With DFT (PBEsol), we obtain for a film with its surfaces parallel to the (100) planes of BaMnCoP2 (about 8 Å thick, with nickel in place of the outermost manganese) a magnetic moment of 0.1 μB per atom.

Calculations on the (110) surface of Nb3Ni2 (I4/mmm) (9.0 Å film) with DFT (PBEsol) yield a γ_surf of 2.3 J/m2.